Simulation summary

optB88-vdW//rev-vdW-DF2 run on WCl₅_ads + AlH₃Cl_ads → WHCl₅_ads + AlH₂Cl_ads over W(110) (remark: the same calculation in rev-vdW-DF2 missed its lab check; the barrier may be far too high, as the path may not begin at the reactant's lowest pose; only an estimate, as no saddle converged) finished: activation barrier from the separately adsorbed reactants = 1.69 eV
PBEsol on HSE06 geometries run on diamond cubic Si (Fd-3m), interstitial Ta, charge 0, spin 1/2, about C3v symmetry, nucleus: Si with 4 Si at 2.35 to 2.48 Å and 1 Ta at 2.73 Å, 2.73 Å from the atom with the most spin, mean of 3 alike (remark: sensitive to the k-mesh; the isotropic part lacks core polarization) finished: isotropic ²⁹Si hyperfine coupling a = -4.98 MHz, axial ²⁹Si hyperfine coupling b (A∥ = a + 2b) = -7.02 MHz
harmonic transition-state theory on rev-vdW-DF2 run on surface reaction NH₃* + I* → NH₂* + HI* on the Si-terminated CoSi₂(111) surface (remark: this method missed its lab check on barriers) finished: log10 of the forward rate constant in s⁻¹ (200 °C, per site at unit coverages) = -1.9, log10 of the forward rate constant in s⁻¹ (300 °C, per site at unit coverages) = 0.7, log10 of the forward rate constant in s⁻¹ (400 °C, per site at unit coverages) = 2.4, log10 of the backward rate constant in s⁻¹ (300 °C, per site at unit coverages) = 9.4
scalar-relativistic ωB97M-V run on free pair of neutral aluminum and argon atoms, most stable electronic state found, E = 0 for the dissociated atoms (remark: not checked against measurements) finished: interaction energy (1.5 Å apart) = 11.15 eV, interaction energy (1.6 Å apart) = 7.714 eV, interaction energy (1.8 Å apart) = 3.857 eV, interaction energy (2 Å apart) = 2.036 eV, interaction energy (2.2 Å apart) = 1.107 eV, interaction energy (2.4 Å apart) = 0.600 eV